2H-cuprous aluminate, indium atom occupying an aluminum lattice site (InAl), 1 in 18 by r2SCAN => lattice constant a 2.873 Å, lattice constant c 11.31 Å, mean distance from the doped site to its 6 nearest neighbours 2.102 Å, change in volume per atom 2.077 %
rhombohedral Mn4GeS8 (#166), neutral native germanium interstitial (Ge_i), 26-atom cell by r²SCAN+rVV10 => density of states within about 0.4 eV of the Fermi level 0.322 states/eV per atom, spin polarisation near the Fermi level 86.41 %, net spin moment of the cell 30.05 μB, largest spin moment on one atom 4.107 μB
trigonal HfPtS4 (#164), neutral vacancy on the sulfur sublattice (VS) (next to 3 Hf), 24-atom cell, from the pure elements by rev-vdW-DF2 => defect formation energy 4.2 eV
orthorhombic CoGaGe (#62) by r2SCAN => density of states within about 0.4 eV of the Fermi level 0.553 states/eV per atom